Simulation summary

Q: What does r2SCAN+SOC give for the (11-20) surface of Ta2WN3 [P-6m2] (5.8 Å film)?
A: The density of states within about 0.2 eV of the Fermi energy is 0.551 states/eV per atom.

Task: estimate the r2SCAN+SOC result for YSi2 [P6/mmm].
Answer: density of states within about 0.2 eV of the Fermi energy 0.575 states/eV per atom and average electron speed at the Fermi level 7.247 10⁵ m/s